First-principles data

## WB4 in P63/mmc
DFT (r2SCAN) results
volume per atom: 8.3 A^3/atom

## BaYCuSe3 in Cmcm
hybrid DFT (HSE06) results
volume per atom: 26.0 A^3/atom

## Na2PdCl6 in P21/c
r2SCAN+rVV10 results
volume per atom: 22.2 A^3/atom

## KMnFeSe3 in C2221
DFT (r2SCAN) results
volume per atom: 27.1 A^3/atom

## Gd3CCl4 in P3m1
r2SCAN+rVV10 results
volume per atom: 23.7 A^3/atom

## Cs3AcI6 in R-3
DFT (PBE) results
volume per atom: 65.3 A^3/atom

## CsCd2Sb2 in I4/mmm
r2SCAN+rVV10 results
volume per atom: 33.8 A^3/atom

## La5Mg4Al in R-3m
DFT (r2SCAN) results
volume per atom: 30.5 A^3/atom